{"formula": "zincblende zinc oxide", "xc": "MACE-MPA-0 (machine-learned potential)", "polycrystalline longitudinal elastic wave velocity vl [km/s]": 5.827, "polycrystalline transverse sound velocity [km/s]": 2.759, "Debye characteristic temperature from elastic data [K]": 399.0, "measured": "ZnO (P63mc): transverse speed of sound = 2.86 km/s (298 K), Debye temperature = 416 K; ZnO (hexagonal, point group 6mm, P63mc): longitudinal speed of sound = 6400 m/s (single crystal, extensional mode)"}